Simulation summary

Task: estimate the r2SCAN result for Zr substituting for Ti in Ti4Co7Ge6 [Im-3m] (1 in 8).
Answer: ΔE_sub -0.3 eV

Q: What does r2SCAN give for gold substituting for palladium (AuPd) (site 1 of 4) in Ag₂Pd₉Nb [P4/mmm] (1 out of 18)?
A: The ΔE_sub is 0.4 eV.

Task: estimate the LDA result for arsenic substituting for germanium (AsGe) (site 2 of 7) in SnGe₁₁ [R3] (1 out of 44) (remark: doubtful: it includes the strain energy of another functional's geometry).
Answer: ΔE_sub 0.5 eV

Q: What does r2SCAN give for Si substituting for C in Mo2GaC MAX phase [P63/mmc] (1 in 8)?
A: The ΔE_sub is 2.1 eV.

Q: What does PBEsol give for S substituting for Cl in CsClF2 [R-3m] (1 in 8)?
A: The ΔE_sub is 1.1 eV.

Task: estimate the SevenNet-0 (machine-learned potential) result for cadmium substituting for indium (CdIn) in AlInSb₂ [R3m] (in-plane biaxial strain of -1%, (0001) orientation (pseudocubic {111}), 1-in-7 substitution).
Answer: ΔE_sub -0.1 eV

Q: What does HSE06 give for lead substituting for thallium (PbTl) in TlGeI₃ [Pnma] (1 out of 8)?
A: The ΔE_sub is 1.7 eV.

Task: estimate the r2SCAN result for hafnium substituting for zirconium (HfZr) in Co₂ZrY [P4/mmm] (1 out of 8).
Answer: ΔE_sub -0.1 eV

Q: What does r2SCAN give for S substituting for P in Zn2Si2PAs3 [C2] (1 in 4)?
A: The ΔE_sub is 0.8 eV.

Task: estimate the MACE-MPA-0+D3(BJ) (machine-learned potential) result for selenium substituting for sulfur (SeS) (site 1 of 3) in Sn₂K₂S₅ [C2/c] (1 out of 20).
Answer: ΔE_sub 0.2 eV

Task: estimate the HSE06 result for zinc substituting for copper (ZnCu) in CuSc₂Si₃ [Fmmm] (1 out of 6).
Answer: ΔE_sub 0.8 eV

Q: What does vdW-DF3-opt2 give for antimony substituting for tin (SbSn) (site 1 of 4) in Sn₂Si₃ [Cm] (1 out of 12) (remark: doubtful: it includes the strain energy of another functional's geometry)?
A: The ΔE_sub is 0.6 eV.

Task: estimate the r2SCAN+SOC result for germanium substituting for antimony (GeSb) in BiSc₄Sb₂ [I4̄2d] (1 out of 8) (remark: doubtful: it includes the strain energy of another functional's geometry).
Answer: ΔE_sub 0.3 eV

Q: What does PBEsol give for iron substituting for molybdenum (FeMo) in MoN (molybdenum mononitride) [P3m1] (1 out of 18)?
A: The ΔE_sub is 0.4 eV.

Q: What does PET-OMat-S (machine-learned potential) give for mercury substituting for aluminum (HgAl) in AlGaSrS₄ [P4/nbm] (1 out of 4)?
A: The ΔE_sub is 4.0 eV.

Task: estimate the HSE06 result for aluminum substituting for zinc (AlZn) in Ga₂ZnMn [P4/mmm] (1 out of 8) (remark: doubtful).
Answer: ΔE_sub 0.0 eV

Q: What does PBEsol give for gold substituting for niobium (AuNb) in NbS (niobium(II) sulfide) [P3̄m1] (1 out of 18)?
A: The ΔE_sub is 3.1 eV.

Task: estimate the MACE-MPA-0 (machine-learned potential) result for Ga substituting for Cu in AuCu2Zn [Pmmm] (1 in 16).
Answer: ΔE_sub -0.1 eV

Task: estimate the PBEsol result for nitrogen substituting for boron (NB) in Ru₇B₃ [P6₃mc] (1 out of 12).
Answer: ΔE_sub 2.0 eV

Q: What does r2SCAN give for Na substituting for Ti in Ti2C [I41/amd] (1 in 16)?
A: The ΔE_sub is 3.9 eV.

Q: What does HSE06+D3(BJ) give for niobium substituting for tungsten (NbW) (site 1 of 3) in W₃TaS₅Se₃ [P3m1] (1 out of 9)?
A: The ΔE_sub is -1.1 eV.

Q: What does PBEsol give for Re substituting for V in A15 V3Sn [Pm-3n] (1 in 24)?
A: The ΔE_sub is -0.3 eV.

Task: estimate the r2SCAN result for manganese substituting for rhodium (MnRh) in RhIrLa₂P₂O₂ [P4̄m2] (1 out of 4) (remark: doubtful).
Answer: ΔE_sub -0.1 eV

Q: What does rVV10 give for I substituting for S (next to 3 Mo) in NbMo3S4Se4 [Pmm2] (1 in 16)?
A: The ΔE_sub is 0.9 eV.

Task: estimate the vdW-DF-cx result for cobalt substituting for iron (CoFe) in IrFeO₄ [I4₁md] (1 out of 4) (remark: doubtful: it includes the strain energy of another functional's geometry).
Answer: ΔE_sub 0.7 eV

Q: What does PBEsol give for antimony substituting for chromium (Sb_{Cr}) (site 2 of 2) in VMoCr₂O₆ [R3] (1 out of 8) (remark: doubtful)?
A: The ΔE_sub is 4.3 eV.

Q: What does r2SCAN+rVV10 give for lead substituting for indium (PbIn) in InLiSi₂O₆ clinopyroxene (1 out of 4)?
A: The ΔE_sub is 3.1 eV.

Task: estimate the vdW-DF-cx result for Li substituting for Zn (site 3 of 3) in Sr5Zn6 [C2/m] (1 in 18) (remark: doubtful: it includes the strain energy of another functional's geometry).
Answer: ΔE_sub 0.5 eV

Q: What does MACE-MPA-0 (machine-learned potential) give for rhodium substituting for cobalt (RhCo) in B2 cobalt monoaluminide (1 out of 16)?
A: The ΔE_sub is -0.8 eV.

Q: What does r2SCAN give for yttrium substituting for lanthanum (YLa) in LaCs₃I₆ [P4₂/m] (1 out of 4)?
A: The ΔE_sub is 0.4 eV.

Task: estimate the r2SCAN+rVV10 result for molybdenum substituting for hafnium (MoHf) in CrZr₃Hf₂N₆ [P3̄m1] (1 out of 6) (remark: doubtful: it includes the strain energy of another functional's geometry).
Answer: ΔE_sub 2.9 eV

Task: estimate the rSCAN result for zinc substituting for silicon (ZnSi) in tetragonal silicon(IV) sulfide [I4̄2d] (1 out of 8) (remark: doubtful: it includes the strain energy of another functional's geometry).
Answer: ΔE_sub 3.1 eV